Simulation summary

[r2SCAN] CsScGeBr3Cl3 (space group No. 1), cell parameters taken from RbScGeBr3Cl3: mean distance to the nearest neighbour = 2.643 Å, mean distance from the Cs site to its 6 nearest neighbours = 3.447 Å
[r2SCAN] wurtzite BP (space group P63mc), +3% uniaxial strain along [11-20], other dimensions held: mean distance to the nearest neighbour = 1.964 Å, shortest distance from P to its first shell of neighbours = 1.964 Å, longest distance from P to its first shell of neighbours = 1.990 Å